DFT results

With r2SCAN meta-GGA, we obtain for Mg solute atom at the Σ3 (112) symmetric tilt grain boundary about [1-10] in fcc Rh (substituting on the most open Rh site, one solute atom per 0.71 nm²) (remark: this method missed its lab check) a segregation energy from a substitutional site in bulk Rh (negative if bound) of -0.17 eV.